DFT results

LuNaSSe (I41md, #109), +1.5% strain along the [110] axis, no transverse cell relaxation by PBE0+D3(BJ)-ATM => theoretical smallest direct gap 3.604 eV
CdZrN2 (R-3m, #166) by DFT-PBE (remark: doubtful) => conduction-band effective mass 0.23 m₀
Mn3Fe3Ge2 (P-6m2), -1.5% uniaxial strain along [0001] by DFT-PBEsol => atomic volume 11.4 Å³/atom
PtCu (R-3m, #166) by DFT-PBE => ρλ figure of merit for basal-plane transport 6.925 10⁻¹⁶ Ω m², c-axis resistivity–mean free path product 13.32 10⁻¹⁶ Ω m²
Sr2SnPbO6 (I4/m, #87) by DFT (LDA) => atomic volume 13.8 Å³/atom
Sc4YAl2N7 (R3m, #160) by PET-OMat-S+D3(BJ) (machine-learned potential) => polycrystalline shear modulus in the Voigt-Reuss-Hill approximation 138.1 GPa, E_Hill 338.2 GPa, c11 390.9 GPa, c12 124.9 GPa, c13 92.43 GPa, c33 441.8 GPa
Mg2CrO4 (I4/mmm, #139) by DFT-PBE => D(E) averaged from about 0.2 eV below to about 0.2 eV above E_F 0.434 states/eV per atom, spin polarization near the Fermi level 96.16 %, maximum local spin moment 1.493 Bohr magnetons
tetragonal barium metatitanate (P4mm, #99), (001) plane strained biaxially by +2%, remaining dimensions unchanged by TPSS => theoretical E_gap 2.00 eV [observed: unstrained BaTiO3 (perovskite, P4mm): band gap 3.3 eV (approximate)]
Sr3HfTi2O9 (P-3m1, #164), (0001) plane strained biaxially by +3%, remaining dimensions unchanged by DFT-PBEsol => lowest ω_opt(Γ) (< 0 if imaginary) -128.1 cm^-1, mean high-frequency relative permittivity 5.660, orientationally averaged refractive index in the long-wavelength limit 2.379, optical birefringence (extraordinary minus ordinary) -0.034
RhIr3O8 (P2/m, #10) by MACE-MPA-0 (machine-learned potential) => formation energy -0.95 eV atom⁻¹
InGa4YN6 (P3m1, #156) by PBE0@PBE => theoretical smallest direct gap 2.537 eV
GeCSi2O8 (C2) by MS2 => conduction-band effective mass 0.59 m₀
Mg2Ga2O5 (P21/m, #11) by PBE0@PBE => theoretical E_gap 4.99 eV
YAl3N4 (Pm-3m, #221) by DFT (LDA) => formation energy -1.24 eV atom⁻¹
zirconium disulphide (ZrS2), atomically thin sheet by PET-MAD-S 1.6 (machine-learned potential) => mean in-plane stiffness (2D Young's modulus) 74.03 N/m
GST-124 (GeSb2Te4), atomically thin sheet, in-plane strain: -0.75%, biaxial by MS2 => theoretical smallest direct gap 0.573 eV